EuCaRb2Sb2 (P-4m2, no. 115), at T = 300 K by r2SCAN+rVV10 → lattice thermal conductivity along the a axis 1.2 W/m-K, lattice thermal conductivity along [010] 1.2 W/m-K, lattice thermal conductivity along the c axis 0.79 W/m-K